First-principles data

## PbZn₃Se₂Te₂ (Pm)
r²SCAN results
remark: doubtful
mh* (harmonic average over directions): 0.523 m_e